* bare Cu(100), ordered monolayer of the thiol C4H10S (R-SH → RS* + ½ H2, R = butyl), 5.26 molecules per nm², 2 per cell: optB88-vdW on rev-vdW-DF2 geometries (remark: not checked against measurements; noisy by about 0.05 eV) work function of the uncoated surface 4.83 eV